Calculated properties

AgBaPS4 (I-4) by r2SCAN+rVV10 -> effective hole mass parallel to the ab plane 1.9 m_e, hole mass parallel to the c-axis 4.5 m_e
DyKGe2O6 (C2/c) by DFT-r2SCAN -> hole mass along an axis tilted 6° from [10−1] 3.7 m_e, hole effective mass along the b axis 4.6 m_e, hole mass along an axis tilted 28° from [101] 10 m_e
TaCuAg2Te4 (P-42m) by r2SCAN+rVV10 -> effective hole mass parallel to the ab plane 0.43 m_e, hole mass parallel to the c-axis 2.3 m_e
C11H10N2O (Cc) by r2SCAN+rVV10 -> m_h* (27° from c*) 7.0 m_e, hole effective mass along the b axis 7.2 m_e, hole mass along an axis tilted 7° from [10−1] 14 m_e
V2CoO6 (P21/c) by r2SCAN+U -> m_h* (12° from c) 4.6 m_e, m_h at 12° to the (100) plane normal 7.0 m_e, hole effective mass along the b axis 7.2 m_e
ZnAgCl3 (C2/c) by r2SCAN+rVV10 -> m_h* (3° from c*) 4.8 m_e, hole effective mass at 3 degrees from the crystallographic a direction 7.1 m_e, hole effective mass along the b axis 9.6 m_e
AlCl3 (R-3) by r2SCAN+rVV10 -> effective hole mass parallel to the ab plane 4.0 m_e, hole mass parallel to the c-axis 5.0 m_e
CrTlO4F (C2/m) by DFT-r2SCAN -> hole effective mass along the b axis 3.4 m_e, effective mass of holes in the [10−1] direction 6.6 m_e, effective mass of holes in the [101] direction 9.2 m_e